{"formula": "orthorhombic molybdenum trioxide", "case": "free-standing 2D crystal, 2 layers", "xc": "rev-vdW-DF2", "ionization potential (IP) [eV]": 8.67, "experiment": "MoO3 (Pnma): ionisation energy = 9.5 eV"}
{"formula": "CoAl₂O₄ (cobalt aluminate)", "sg": "Fd-3m, #227", "case": "neutral Co vacancy, 56-atom cell", "xc": "PBE", "total magnetic moment per cell [μ_B]": 2.927, "highest spin moment of any atom [μ_B]": 2.670}
{"formula": "Al₃CuIr", "sg": "P3m1, #156", "xc": "PBE", "unit cell dimension a [Å]": 4.213, "c [Å]": 5.071, "ρ_calc [g/cm3]": 7.173, "avg. NN distance rNN [Å]": 2.492, "closest atom–atom distance [Å]": 2.480}
{"formula": "Al2NP", "sg": "R3m", "case": "(11-20) surface, 6.9 Å film", "xc": "PBEsol", "surface formation energy [J m-2]": 0.58}